DFT results

[r2SCAN] diamond (carbon), substitutional S impurity complexed with a substitutional S impurity, Cs geometry, charge q = -2: mean S–C distance over 2 neighbors of the defect S atom in a 96-site cell with one k-point = 1.667 Å, net integrated spin magnetization = 0 μ_B